formula; space group; functional; result
Ba2Au7In; P-4m2; DFT (r2SCAN); "principal component of the electric field gradient at the barium site 3.57 ×10²¹ V/m²; electric field gradient asymmetry η at the barium nucleus 0.68; unsigned quadrupole coupling constant (QCC) of Ba 20.4 MHz; highest pure quadrupole resonance frequency of barium 10.9 MHz; principal component of the electric field gradient at the indium site -7.08 ×10²¹ V/m²; electric field gradient asymmetry η at the indium nucleus 0.00"
K4BaU3O12; Im-3m; DFT (r2SCAN); "energy above the convex hull 35 meV atom⁻¹; atomization energy per atom 5.79 eV atom⁻¹; crystal density 5.80 g/cc; formation energy E_f calculated with spin–orbit coupling (SOC) -3.028 eV atom⁻¹"
VPd12Bi3; P4/mmm; DFT (r2SCAN); "shortest Pd–Pd bond length 2.74 Å; distance between the nearest vanadium and palladium atoms 2.74 Å; distance between the nearest palladium and bismuth atoms 2.86 Å"
Tl2Mn(H2P2O7)2·2H2O; P-1; r²SCAN+U; "opposite-spin valence band edge below the VBM 1.52 eV; opposite-spin CBM relative to the overall CBM 0.01 eV"